Calculated properties

GGA-PBE predicts that Sc2Mn (I4/mcm) has a formation enthalpy of 0.05 eV/atom.

In the lab, K2CO3 (P21/c) shows a formation enthalpy of -273.93 kcal/mol (monoclinic). r²SCANh gives gamma-K2CO3 a formation enthalpy of -1.92 eV/atom.

r²SCAN gives monoclinic La2AgAl2Si (C2/m) a formation enthalpy of -0.48 eV/atom.

rev-vdW-DF2 gives monoclinic SnBiAsTe (P21/m) a formation enthalpy of -0.14 eV/atom.